Computed values

Task: estimate the DFT-r2SCAN result for CsSbS2 in C2/c.
Answer: electronic permittivity 4.51

Q: What does r2SCAN+rVV10 give for K2MgGeI6 in R3?
A: The magnetic moment is 0.0 μB/atom.

Q: What does r2SCAN+rVV10 give for K3AlSb2 in Ibam?
A: The formation energy is -0.6 eV/atom.

Task: estimate the r2SCAN+rVV10 result for Ruddlesden-Popper Ba3Zr2S7 in I4/mmm.
Answer: density 4.26 g/cm³, energy above competing phases 7 meV/atom and cohesive energy 5.55 eV/atom

Task: estimate the DFT-PBEsol result for MgBC in P6_3/mmc.
Answer: formation energy 0.0 eV/atom

Task: estimate the r2SCAN+rVV10 result for Na5(CN2)2(N3) in P-1.
Answer: magnetic moment 0.0 μB/atom

Task: estimate the RPBE result for MgPt in P2_13 (compare: structure).
Answer: band gap in RPBE 0.00 eV

Q: What does DFT-r2SCAN give for CuBO2 in R-3m?
A: The volume is 8 Å³/atom.